Compound; System; Method; Remark; Minimum Ru–Al bond length [Å]; Length of the longest ruthenium–aluminum bond [Å]; Ru-Ru bond length (min) [Å]; Longest Ru–Ru bond [Å]; Ruthenium–iodine bond distance to the adsorbate [Å]
bare RuAl (110) substrate; "surface Ru atom (bonded to 6 Al and 4 Ru, and to I of the adsorbate; 0.1 Å above the adsorbate-free surface's top heavy atom; one of 4 alike) beside intact adsorbed SiI4, adsorption density 1.00 nm⁻²"; r2SCAN+rVV10; at best metastable, as a reacted form is lower; 2.54; 2.64; 2.94; 3.03; 2.75